crystal & space group & case & method & remark & result \\
\hline
orthorhombic AgCuAu$_2$Sn$_2$(110) surface & Cmme & t$_{film}$ = 10.6 Å & BEEF-vdW & doubtful: it includes the strain energy of another functional's geometry & surface energy per unit area 0.60 J/m2 \\
cubic AuNiBi & F$\bar{4}$3m & zinc dopant on a nickel site (Zn$_{\mathrm{Ni}}$), 1 out of 8 & BLYP & doubtful & average DOS within approximately ±0.4 eV of the Fermi level 0.505 states/eV per atom \\
orthorhombic Ti$_3$Nb & Amm2 & - & r2SCAN & - & average DOS within approximately ±0.2 eV of the Fermi level 1.552 states/eV per atom; avg. Fermi velocity v$_F$ 2.642 10⁵ m/s \\
trigonal NbVI$_6$ & P$\bar{3}$1m & neutral native iodine interstitial (I$_{\mathrm{i}}$), 24-atom simulation cell & r2SCAN+D3(BJ)-ATM & doubtful: the moment doesn't fit the electron count, so bands are partly filled on this k-mesh & total magnetization of the cell 5.205 μ_B; largest local magnetic moment (spin contribution) 2.483 μ_B \\
La6RhCo2 & P-31m & (10-10) surface, 12.1 Å film & PET-OMat-S (machine-learned potential) & - & surface energy per unit area 0.76 J/m2 \\
CdZn2HgSe3Te & Cm & - & Stillinger-Weber (force field) & - & incompressibility 60 GPa \\
monoclinic ZnWO$_4$ & P2/c & - & r2SCANh & - & computed largest eigenvalue gap in the neighborhood of the Fermi level 4.215 eV; computed E$_{LUMO}$ − E$_{HOMO}$ 4.215 eV \\
tetragonal Sr$_2$ZnGa$_3$Al$_4$ & P$\bar{4}$m2 & gold dopant on a gallium site (Au$_{\mathrm{Ga}}$) (4-fold site), 1 out of 12 & HSE06 & - & substitution energy -0.63 eV \\
orthorhombic CdZnGeO$_4$ & Cmcm & neutral zinc vacancy (V$_{\mathrm{Zn}}$), 28-atom simulation cell & r2SCAN0 & - & computed E$_{LUMO}$ − E$_{HOMO}$ 2.623 eV; total magnetization of the cell 2 μ_B; largest local magnetic moment (spin contribution) 0.813 μ_B \\
ilmenite-type NiTiO$_3$ & - & bismuth dopant on a titanium site (Bi$_{\mathrm{Ti}}$), 1 out of 8 & DD-RSH-CAM & not the ground state & computed largest eigenvalue gap in the neighborhood of the Fermi level 1.869 eV; computed E$_{LUMO}$ − E$_{HOMO}$ 1.582 eV; total magnetization of the cell 15 μ_B; largest local magnetic moment (spin contribution) 1.836 μ_B \\
Zr3In2Al & P4/mmm & neutral H interstitial, 24-atom cell, from the pure elements & AM05 & doubtful: it includes the strain energy of another functional's geometry & formation enthalpy -0.16 eV \\
orthorhombic RbO$_2$Cl & Cmcm & - & r2SCAN & - & computed electronic band gap 2.87 eV \\
tetragonal ZrTe & P4/nmm & 2D sheet, 3L & rVV10 & - & energy of cleavage 0.63 J/m2 \\
tetragonal Y$_8$Cu$_5$AuZn$_2$ & I4/mmm & - & MACE-MPA-0 (machine-learned potential) & - & E$_f$ -0.35 eV atom⁻¹ \\
tetragonal NaBaAgSnS$_4$ & I$\bar{4}$ & - & WC & doubtful: it includes the strain energy of another functional's geometry & E$_f$ -1.00 eV atom⁻¹ \\
orthorhombic ordered Al$_2$Zr$_{0.5}$Ti$_{0.5}$O$_5$ & Amm2 & neutral oxygen vacancy (V$_{\mathrm{O}}$) (next to 2 Al and 2 Zr), 48-atom simulation cell & HSE06 & - & computed largest eigenvalue gap in the neighborhood of the Fermi level 2.911 eV; computed E$_{LUMO}$ − E$_{HOMO}$ 2.053 eV \\
tetragonal LaRhAsF(101) surface & P4/nmm & t$_{film}$ = 10.9 Å & r2SCAN & - & surface energy per unit area 1.09 J/m2 \\
Nb3Te4 & P63/m & Cd substituting for Nb, 1 in 18 & PBEsol & - & average DOS within approximately ±0.4 eV of the Fermi level 0.446 states/eV per atom \\
RuNi2Al3 & P4/mmm & (101) surface, 11.2 Å film & r2SCAN & - & work function Φ 4.47 eV \\
orthorhombic VPt$_5$Ni$_6$ & Immm & - & r2SCAN & - & cell length a 3.758 Å; lattice constant b 7.136 Å; lattice parameter c 11.37 Å \\
tetragonal K$_2$CuO$_2$ & I4/mmm & - & SevenNet-0 (machine-learned potential) & - & incompressibility 31 GPa \\
monoclinic TiNiSi$_4$ & C2/m & neutral interstitial boron atom (B$_{\mathrm{i}}$), 36-atom simulation cell & HSE06 & - & average DOS within approximately ±0.4 eV of the Fermi level 0.221 states/eV per atom \\
tetragonal CoPt$_2$Ni$_2$ & I4mm & - & PBEsol+DMFT & - & largest lasting magnetic moment of any d shell in the paramagnetic regime 1.480 μ_B; highest instantaneous on-site magnetic moment of the d electrons 1.842 μ_B \\
Ti3Au4 & I4/mmm & - & PET-OMat-S (machine-learned potential) & - & E$_f$ -0.46 eV atom⁻¹ \\
TaMoN & P4/nmm & Sb substituting for Mo, 1 in 8 & HSE06 & doubtful: it includes the strain energy of another functional's geometry & substitution energy 2.98 eV \\
tetragonal AgHg$_2$AlTe$_4$ & I$\bar{4}$2m & - & PBEsol & - & incompressibility 46 GPa \\
D019 WIr$_3$(10$\bar{1}$0) surface & P6$_3$/mmc & t$_{film}$ = 9.5 Å & r2SCAN+D3(BJ)-ATM & - & surface energy per unit area 3.40 J/m2 \\
hexagonal Pd$_2$AsTe(11$\bar{2}$0) surface & P$\bar{6}$m2 & t$_{film}$ = 4.0 Å & MGGAC & - & work function Φ 5.01 eV \\
tetragonal Hf$_4$CN & I$\bar{4}$m2 & - & MACE-MPA-0 (machine-learned potential) & - & mean atomic volume 15.9 Å³ per atom \\
orthorhombic ordered Hf$_{0.5}$Ti$_{0.5}$SiO$_4$(010) surface & Immm & t$_{film}$ = 9.4 Å & TASK & - & valence band maximum below the vacuum level 7.76 eV \\
orthorhombic V$_5$Ru & Cmmm & - & PBEsol & - & average DOS within approximately ±0.4 eV of the Fermi level 1.034 states/eV per atom \\
monoclinic Cs$_2$PtIClBr$_2$ & Pm & - & r2SCAN+D3(BJ) & doubtful & CBM effective mass 0.76 m_0 \\